an interstitial O2 molecule in amorphous InGaZnO4 of low density (5.53 g/cm³), at a site beside a void where it rests at charge 0 as a triplet O2 molecule, with O bonded to no metal, and O bonded to no metal by HISS (remark: a learned potential made the glass; not checked against measurements, and a related check on crystals missed; one site in one model; includes a lasting rearrangement of the glass) → effective two-electron correlation energy (U_eff) 0.57 eV
amorphous SiO2 bearing 4.1 silicon-bound CH3 groups per square nanometer, Cl atom (bonded to Si of the surface) of reacted HfCl4 (split into Cl3Hf (on O) and Cl (on Si)), adsorbate coverage of 0.69 per nm² by PBEsol ΔSCF on r²SCAN+rVV10 geometries (remark: its lab check passed, but had no case like this; one small patch, and a learned potential made the glass; other products may be lower) → EB(Cl 2p3/2) (adsorbate-free surface E_vac = 0, calibrated to one experimental line) 204.65 eV